Compound & Space group & Functional & Result \\
\hline
C7H10N6O8 & C2/c & r2SCAN+rVV10 shifted to the HSE06 gap & photon energy at which the direct absorption coefficient reaches 1 μm⁻¹ 5.24 eV; computed absorption onset relative to the band gap 0.27 eV; photon energy at which the direct absorption coefficient reaches 10 μm⁻¹ 6.06 eV; direct optical absorption coefficient α at λ = 589 nm 0.00 per μm; η_max of an ideal 0.5 μm thick solar cell (direct transitions only) 0.0 % \\
Ag3SiTe4 & I-42m & r2SCAN+rVV10 & average Bader charge of Ag 0.14 e; average Bader charge of Si 0.86 e; average Bader charge of Te -0.32 e \\